* gaseous CoS⁺, quintet, cation of: cobalt monosulfide: r²SCAN-D4//ωB97X-D3(BJ) (remark: the singlet is spin-contaminated, so the true gap may differ much) electronic energy of the singlet relative to the quintet 0.61 eV
* gaseous NiO(OH)⁺, quintet, cation of: hydroxooxonickel: ωB97M-V//ωB97X-D3(BJ) (remark: the singlet is spin-contaminated, so the true gap may differ much; a ground state's spin is unsure) electronic energy of the singlet relative to the quintet 0.03 eV
* gaseous RuOBr⁻, quintet, anion of: bromooxoruthenium: r²SCAN-D4//ωB97X-D3(BJ) (remark: the singlet is spin-contaminated, so the true gap may differ much) electronic energy of the singlet relative to the quintet 0.49 eV
* gaseous NiOF⁺, quintet, cation of: fluorooxonickel: B2GP-PLYP-D3(BJ)//ωB97X-D3(BJ) (remark: the singlet is spin-contaminated, so the true gap may differ much; a ground state's spin is unsure) electronic energy of the singlet relative to the quintet 0.02 eV
* gaseous Nb(OEt), name: ethoxoniobium: PBE0-D3(BJ)//ωB97X-D3(BJ) (remark: the singlet is spin-contaminated, so the true gap may differ much) electronic energy of the singlet relative to the quintet 0.83 eV
* gaseous Ru(OMe)⁺, quintet, cation of: methoxoruthenium: B2GP-PLYP-D3(BJ)//ωB97X-D3(BJ) (remark: the singlet is spin-contaminated, so the true gap may differ much) electronic energy of the singlet relative to the quintet 0.76 eV
* gaseous Co(acac)2⁺, quintet, cation of: bis(acetylacetonato)cobalt: ωB97M-V//ωB97X-D3(BJ) electronic energy of the singlet relative to the quintet 0.40 eV
* gaseous RuMeF2⁺, quintet, cation of: difluoro(methyl)ruthenium: ωB97M-V//ωB97X-D3(BJ) (remark: the singlet is spin-contaminated, so the true gap may differ much; a ground state's spin is unsure) electronic energy of the singlet relative to the quintet 0.41 eV
* gaseous RuF5⁻, quintet, anion of: ruthenium pentafluoride: PBE0-D3(BJ)//ωB97X-D3(BJ) (remark: the singlet is spin-contaminated, so the true gap may differ much; a ground state's spin is unsure) electronic energy of the singlet relative to the quintet 0.54 eV
* gaseous MoMe3⁻, quintet, anion of: trimethylmolybdenum: B2GP-PLYP-D3(BJ)//ωB97X-D3(BJ) (remark: the singlet is spin-contaminated, so the true gap may differ much; a ground state's spin is unsure) electronic energy of the singlet relative to the quintet 0.45 eV
* gaseous Mo(allyl)(CO)⁺, quintet, cation of: (allyl)(carbonyl)molybdenum: r²SCAN-D4//ωB97X-D3(BJ) (remark: the singlet is spin-contaminated, so the true gap may differ much; a ground state's spin is unsure) electronic energy of the singlet relative to the quintet 0.19 eV
* gaseous RuF4, name: ruthenium tetrafluoride: PBE0-D3(BJ)//ωB97X-D3(BJ) electronic energy of the singlet relative to the quintet 0.75 eV, electronic energy of the triplet relative to the quintet 0.62 eV